Computed values

* Cl-covered Ge(110), reaction GeH4(g) + Cl* → GeH3* + HCl(g) (exchange with a surface group; the two bonds swap partners) at a surface Ge atom, cell cross-section 1.36 nm² parallel to the surface: rev-vdW-DF2//r2SCAN+rVV10 (remark: not checked against measurements; a state may be no true minimum; includes a rearrangement after desorption; includes the strain of a crowded layer) desorption energy of the gas-phase product -2.01 eV
* Si(001)-(2×1):Cl with a single P atom directly beneath the reaction site, reaction GeH4(g) + Cl* → H* + GeH3Cl(g) (exchange with a surface group; the two bonds swap partners) at a surface Si atom, cell cross-section 2.36 nm² parallel to the surface: r2SCAN+rVV10 (remark: not checked against measurements; includes a rearrangement after desorption) desorption energy of the gas-phase product -0.12 eV
* α-quartz SiO<sub>2</sub>(0001) surface with 9.7 geminal OH groups per nm², etch step (*O)2Si(OH)2 + H2O(g) + H2O(g) → (*O)Si(OH)3 + *OH + H2O(g) (H2O breaking the Si-O back bond, with a second H2O as the proton's relay), computational cell spanning 1.44 nm² in the surface plane: rev-vdW-DF2//r2SCAN+rVV10 (remark: not checked against measurements; a better way to the gas may need less) desorption energy E<sub>des</sub> of the volatile product 0.58 eV
* Cl-covered Si(001)-2×1, reaction PH3(g) + Cl* → PH2* + HCl(g) (exchange with a surface group; the two bonds swap partners) at a surface Ge atom next to Si, cell cross-section 2.36 nm² parallel to the surface: r2SCAN+rVV10 (remark: not checked against measurements; includes a rearrangement after desorption) desorption energy of the gas-phase product -0.24 eV
* hydroxylated rutile-SnO<sub>2</sub>(110) carrying 4.7 terminal OH nm⁻² and 4.7 bridging OH nm⁻², reaction O-Sn(NMe2)3* + H2O → O-Sn(NMe2)2(OH)* + HNMe2 (co-reactant's ligand exchange; following O-H* + Sn(NMe2)4 → O-Sn(NMe2)3* + HNMe2; the grafted Sn is bonded to one O and one OH of the surface), cell cross-section 1.29 nm² parallel to the surface: HSE06-D3(BJ)//r2SCAN+rVV10 (remark: not checked against measurements; includes a rearrangement after desorption; other bonds change too; sensitive to the slab's thickness) desorption energy of the gas-phase product -0.63 eV
* hydroxylated (-111) surface of monoclinic HfO<sub>2</sub>, with 2.3 terminal OH, 2.3 bridging OH and 2.3 H<sub>2</sub>O per nm², etch step *Hf + *OH + HF(g) → *Hf-F + H2O(g) (HF turning OH into H2O), simulation cell with a 1.31 nm² cross-section parallel to the surface: HSE06-D3(BJ)//r2SCAN+rVV10 (remark: not checked against measurements; a better way to the gas may need less) desorption energy of the volatile product 1.07 eV
* LaF3(0001), ligand transfer F* + Si(CH3)4 → CH3* + SiF(CH3)3, which hands CH3 to a top La atom (originally bonded to 9 F), 1.33 nm² cell: rev-vdW-DF2//r2SCAN+rVV10 (remark: not checked against measurements; includes a rearrangement after desorption; other bonds change too) desorption energy of the volatile product -0.05 eV
* Nb(110) with 0.8 Cl per nm² on its terrace, etch step *NbCl + *Cl → NbCl2(g) (the Nb is an adatom, and takes Cl from the terrace), 1.23 nm² cell: rev-vdW-DF2//r2SCAN+rVV10 (remark: not checked against measurements; the open-shell product is less sure) desorption energy of the volatile product 5.42 eV
* hydroxylated alpha-Al<sub>2</sub>O<sub>3</sub> (0001) surface with 15.3 bridging OH groups per square nanometre, reaction O-H* + Hf(NEt2)4 → O-Hf(NEt2)3* + HNEt2 (first ligand exchange), cell cross-section 1.37 nm² parallel to the surface: r2SCAN+rVV10 (remark: not checked against measurements; includes a rearrangement after desorption; other bonds change too) desorption energy of the gas-phase product -1.06 eV
* W(110) with 3.5 Br per nm² on its terrace, etch step *WBr3 + *Br → WBr4(g) (the W is an adatom, and takes Br from the terrace), 1.13 nm² cell: r2SCAN+rVV10 (remark: not checked against measurements; the open-shell product is less sure) E<sub>des</sub> (from the most stable adsorbed form found) 5.88 eV
* fluorinated m-ZrO<sub>2</sub>(-111), F areal density 18.0 × 10¹⁴ cm⁻², ligand transfer F* + SiCl4 → Cl* + SiFCl3, which hands Cl to a top Zr atom (originally bonded to 5 F and 3 O), simulation cell with a 1.33 nm² cross-section parallel to the surface: r2SCAN+rVV10 (remark: not checked against measurements; includes a rearrangement after desorption; the starting site has a lower form; the surface is metastable, as it has a lower form) desorption energy of the volatile product -0.06 eV
* Ru(0001) with a terrace Cl coverage of 6.0 nm⁻², etch step *RuCl2 + *Cl → RuCl3(g) (the Ru is an adatom, and takes Cl from the terrace), simulation cell with a 1.01 nm² cross-section parallel to the surface: r2SCAN+rVV10 (remark: not checked against measurements; the open-shell product is less sure; the product is barely a minimum) desorption energy of the volatile product 4.32 eV